First-principles data

DFT-r2SCAN gives the (110) surface of CrCoB in Fmmm (5.3 Å film) (remark: doubtful) a magnetic moment of 0.72 μ_B/atom. DFT-PBEsol predicts that Co$_3$Ni$_2$Ru$_2$ in Cm has a magnetic moment of 0.53 μ_B/atom.